{"compound": "TiMoS4", "space_group": "P-6m2", "system": "neutral S-on-Mo antisite, 24-atom cell", "method": "PBE+D3(BJ)", "mean radial displacement of the defect's first coordination shell (positive outward) [Å]": 0.045, "largest host-atom relaxation distance [Å]": 0.078}
{"compound": "K12C2TeSe", "space_group": "P2/m", "method": "PBE+D3(BJ)", "density of states within about 0.4 eV of the Fermi energy [states/eV per atom]": 0.623}
{"compound": "NbSiC2", "space_group": "P3m1", "method": "DFT (LDA)", "density of states within about 0.4 eV of the Fermi energy [states/eV per atom]": 0.371}
{"compound": "SnGe", "space_group": "P3m1", "system": "neutral Sn vacancy (site 3 of 3), 24-atom cell, Ge-rich", "method": "PET-OMat-S (machine-learned potential)", "ΔEf [eV]": 1.2}